r2SCAN with semicore states gives a Zn atom (bonded to 3 O at 1.84 to 1.99 Å) in reduced-density amorphous InGaZnO4 (ρ = 4.75 g cm⁻³) (non-defective cell, melt-quench realization 6) (remark: such values missed their lab check; a learned potential made the glass) a nuclear quadrupole coupling constant C_Q of ⁶⁷Zn of 52.8 MHz.